N on O's site next to N on O's site in InGaZnO4 [P2/m] (Ga and Zn ordered in rows, charge +3, spin 1/2, on the O site with 2 Ga and 2 Zn at a mean 1.99 Å and the O site with 1 Ga and 3 In at a mean 2.15 Å, about Cs symmetry, nucleus: In with 6 O at 2.10 to 2.40 Å and 1 N at 2.35 Å, 2.35 Å from the atom with the most spin) was studied in PBEsol on HSE06 geometries (remark: the isotropic part lacks core polarization), where its isotropic ¹¹⁵In hyperfine coupling a equals 161 MHz and its axial ¹¹⁵In hyperfine coupling b (A∥ = a + 2b) equals 19.2 MHz. The Ti–O complex (Ti(In)–O(i)) in c-indium oxide (charge 0, spin 1/2, on the In site with 6 O at a mean 2.19 Å, about C1 symmetry, nucleus: In with 6 O at 2.13 to 2.21 Å, 2.15 Å from the atom with the most spin) was studied in DD-PBE0 on HSE06 geometries (remark: this charge is never the stable one; the isotropic part lacks core polarization), where its isotropic ¹¹⁵In hyperfine coupling a equals -47.4 MHz and its axial ¹¹⁵In hyperfine coupling b (A∥ = a + 2b) equals -1.43 MHz.